Computed values

monoclinic ZnHgSe2 (Cm), under uniaxial strain of +0.75% in the [11-20] direction by PET-MAD-S 1.6 (machine-learned potential) -> mean atomic volume 26.2 Å³/atom